Simulation summary

crystal & symmetry & case & method & remark & result \\
\hline
La3RhAl3Sn2 & P31m & - & HISS & - & density of states within about 0.4 eV of the Fermi level 0.289 states/eV per atom \\
A15 Mo3Al & Pm-3n & In substituting for Al, 12.5% In & r2SCAN meta-GGA & - & density of states within about 0.4 eV of the Fermi level 0.435 states/eV per atom \\
CaLaPd$_{4}$Ge$_{2}$ & P$\bar{6}$m2 & - & HISS & - & density of states within about 0.4 eV of the Fermi level 0.438 states/eV per atom \\
Mg$_{2}$InN & R$\bar{3}$m & neutral V$_\text{Mg}$, 28-atom cell & r2SCAN meta-GGA & doubtful & density of states within about 0.4 eV of the Fermi level 0.232 states/eV per atom \\
Fe$_{2}$CoSn & F$\bar{4}$3m & - & GGA-PBEsol & - & density of states within about 0.4 eV of the Fermi level 0.736 states/eV per atom; spin polarisation near the Fermi level -23.22 %; largest spin moment on one atom 2.727 μB \\
RhPt$_{3}$Al$_{4}$ & R3 & Ir$_\text{Pt}$, 1 in 12 & r2SCAN meta-GGA & - & density of states within about 0.4 eV of the Fermi level 0.413 states/eV per atom \\
Co$_{3}$Pd$_{2}$ & P6$_{3}$/mmc & - & HSEsol & - & density of states within about 0.4 eV of the Fermi level 0.351 states/eV per atom; spin polarisation near the Fermi level -34.12 %; largest spin moment on one atom 2.243 μB \\
Sr$_{2}$Au$_{3}$Ga & Pmm2 & Zn$_\text{Ga}$, 1 in 4 & mBEEF & - & density of states within about 0.4 eV of the Fermi level 0.496 states/eV per atom \\
HfMn4Ga & F-43m & Li substituting for Ga, 1 in 4 & r2SCAN meta-GGA & doubtful: the cells may be in different spin or electronic states, so their differences needn't come from the stated change & density of states within about 0.4 eV of the Fermi level 0.817 states/eV per atom; spin polarisation near the Fermi level -22.66 %; net spin moment of the cell 24.2 μB; largest spin moment on one atom 3.309 μB \\
Ag$_{5}$In$_{4}$ & P$\bar{1}$ & - & GGA-PBEsol & - & density of states within about 0.4 eV of the Fermi level 0.326 states/eV per atom \\
VHf$_{2}$NbC$_{4}$ & P$\bar{1}$ & B$_\text{C}$ (next to 3 Hf, 1 Nb and 2 V), 1 in 16 & GGA-PBEsol & - & density of states within about 0.4 eV of the Fermi level 0.371 states/eV per atom \\
ReMo$_3$S$_5$Se$_3$ & Cm & V$_{\mathrm{S}}$[0] (site 1 of 5), supercell size: 24 atoms & MS-PBEl & doubtful: the cells may differ in a second way, such as a distortion that only some of them made, so their differences needn't come from the stated change & density of states within about 0.4 eV of the Fermi level 0.339 states/eV per atom \\
Ca$_{3}$Pd$_{4}$Al$_{4}$ & I$\bar{4}$2m & - & r2SCAN meta-GGA & - & density of states within about 0.4 eV of the Fermi level 0.457 states/eV per atom \\
HfZr2MoC4 & P-1 & - & HSE12s & - & density of states within about 0.4 eV of the Fermi level 0.267 states/eV per atom \\
Hf3ZrPd4Ge4 & Cm & - & GGA-PBEsol & - & density of states within about 0.4 eV of the Fermi level 0.270 states/eV per atom; energy of mixing from ZrPdGe and HfPdGe in the P63mc structure -0.624 meV/atom \\
Au$_{6}$InSn$_{3}$ & Cmc2$_{1}$ & neutral C$_\text{i}$, 40-atom cell & HSE06 hybrid DFT & - & density of states within about 0.4 eV of the Fermi level 0.301 states/eV per atom \\
W$_{2}$TiMoTe$_{8}$ & P$\bar{6}$m2 & - & r2SCAN+rVV10 & - & density of states within about 0.4 eV of the Fermi level 0.231 states/eV per atom \\
Ta9VGe6 & Amm2 & neutral Ta-on-Ge antisite (site 1 of 4), 32-atom cell & r2SCAN meta-GGA & - & density of states within about 0.4 eV of the Fermi level 0.565 states/eV per atom \\
Sr$_{2}$MgGa$_{3}$Sn$_{4}$ & C222 & neutral V$_\text{Sn}$ (site 3 of 3), 30-atom cell & GGA-PBEsol & - & density of states within about 0.4 eV of the Fermi level 0.432 states/eV per atom \\
Pt$_{7}$Cu & Fm$\bar{3}$m & Hf$_\text{Cu}$, 1 in 4 & HSE06 hybrid DFT & doubtful & density of states within about 0.4 eV of the Fermi level 0.823 states/eV per atom \\
Ga$_{2}$Al$_{2}$N$_{3}$As & Cm & - & GGA-PBEsol & doubtful: it relaxed to a cell whose proportions differ from the given one's by over 8% & density of states within about 0.4 eV of the Fermi level 0.062 states/eV per atom \\
Ta$_{2}$TiPt$_{2}$Se$_{10}$ & P1 & - & r2SCAN+D3(BJ) & - & density of states within about 0.4 eV of the Fermi level 0.313 states/eV per atom \\
ordered Ba$_{0.5}$Sr$_{0.5}$Ga$_{3}$Al$_{0.5}$In$_{0.5}$ & Imm2 & - & BEEF-vdW & doubtful & density of states within about 0.4 eV of the Fermi level 0.318 states/eV per atom \\
SrInB$_{2}$O$_{6}$ & R$\bar{3}$ & neutral V$_\text{Sr}$, 40-atom cell & r2SCAN meta-GGA & doubtful: the average over energy may be far from the value at the Fermi level itself, and can even change the other way & density of states within about 0.4 eV of the Fermi level 0.524 states/eV per atom \\
V$_{13}$Pd$_{3}$ & Amm2 & neutral Pd$_\text{V}$ (site 2 of 7), 32-atom cell & r2SCAN+SOC & - & density of states within about 0.4 eV of the Fermi level 0.939 states/eV per atom \\
TiRh$_{4}$Zn$_{2}$Al & P4/mmm & Hf$_\text{Ti}$, 1 in 4 & r2SCAN+SOC & - & density of states within about 0.4 eV of the Fermi level 0.240 states/eV per atom \\
PtNi$_{2}$Ga & I$\bar{4}$m2 & neutral V$_\text{Ni}$ (site 1 of 2), 32-atom cell & GGA-PBEsol & - & density of states within about 0.4 eV of the Fermi level 1.162 states/eV per atom \\
Ti$_{4}$VGe$_{3}$ & C2/c & W$_\text{V}$, 1 in 4 & OFR2 & - & density of states within about 0.4 eV of the Fermi level 0.805 states/eV per atom \\
TiCoAs & Pnma & vanadium-on-Ti substitution, 1 in 8 & GGA-PBEsol & - & density of states within about 0.4 eV of the Fermi level 0.626 states/eV per atom; spin polarisation near the Fermi level 2.57 %; net spin moment of the cell 0.400 μB; largest spin moment on one atom 0.352 μB \\
full-Heusler Co$_{2}$FeSi & - & Ga$_\text{Fe}$, 1 in 8 & HSE06 hybrid DFT & - & density of states within about 0.4 eV of the Fermi level 0.115 states/eV per atom; spin polarisation near the Fermi level 98.58 %; net spin moment of the cell 43 μB; largest spin moment on one atom 3.289 μB \\
Zr2Cu2Zn & P4/mbm & Hg substituting for Zn, 1 in 6 & DFT-LDA & - & density of states within about 0.4 eV of the Fermi level 0.920 states/eV per atom \\
Nb$_{3}$Ru & Pm$\bar{3}$n & - & HSE06 hybrid DFT & - & density of states within about 0.4 eV of the Fermi level 0.535 states/eV per atom \\